{"compound": "GaCa5Ge2", "space_group": "No. 140", "system": "Sn-on-Ga substitution, 1/4 substitution", "method": "rMS-RPBEl", "remark": "doubtful: the average over energy may be far from the value at the Fermi level itself, and can even change the other way", "average DOS within approximately ±0.4 eV of the Fermi level [states/eV per atom]": 0.542}
{"compound": "Fr2MgS2", "space_group": "Ibam", "method": "HSE06", "theoretical band gap Eg [eV]": 3.2}
{"compound": "IrLu4La2Te2", "space_group": "No. 38", "method": "optPBE-vdW", "heat of formation [eV per atom]": -0.7}
{"compound": "HfNb2CN2", "space_group": "I4mm", "system": "F substituting for C, 1 in 5", "method": "BEEF-vdW", "remark": "doubtful: it includes the strain energy of another functional's geometry", "energy of substitution [eV]": -1.2}